Simulation summary

Mg2La2Sb2N(100) slab (I4/mmm, No. 139), film thickness 9.1 Å / GGA-PBEsol / specific surface energy: 1.03 J m⁻²
LaRhNiSnAs(100) slab (P4/nmm, No. 129), film thickness 6.4 Å / PET-OMat-S (machine-learned potential) (remark: doubtful: the cell's symmetry or starting geometry may have kept it from a lower structure) / specific surface energy: 0.88 J m⁻²
Mg2C (Fm-3m), (111) surface, 15.7 Å film / HSE / specific surface energy: 0.95 J m⁻²
Ti6TaIn5 (Cmmm), (010) surface, 13.1 Å film / r²SCAN / specific surface energy: 1.32 J m⁻²
MoCoNi2(100) slab (I4/mmm, No. 139), film thickness 7.0 Å / GGA-PBEsol / specific surface energy: 3.07 J m⁻²
La3PAs2(001) slab (Immm, No. 71), film thickness 12.9 Å / r²SCAN / specific surface energy: 1.18 J m⁻²
VTaNbC3(110) slab (I4mm, No. 107), film thickness 4.4 Å / r²SCAN / specific surface energy: 1.67 J m⁻²
Ca5As4P4 (C2/m), (010) surface, 12.1 Å film / r2SCAN+D3(BJ) / specific surface energy: 0.81 J m⁻²
Ni2Si (P4/nmm), (100) surface, 8.5 Å film / MS1 (remark: doubtful: it includes the strain energy of another functional's geometry) / specific surface energy: 2.07 J m⁻²
Cs2RbGaF6(110) slab (Fm-3m, No. 225), film thickness 9.7 Å / r²SCAN / specific surface energy: 0.38 J m⁻²
Tl2ZnF4(100) slab (I4/mmm, No. 139), film thickness 10.3 Å / optB86b-vdW (remark: doubtful: it includes the strain energy of another functional's geometry) / specific surface energy: 0.45 J m⁻²
YZrP2(10-10) slab (R-3m, No. 166), film thickness 5.5 Å / GGA-PBEsol / specific surface energy: 2.05 J m⁻²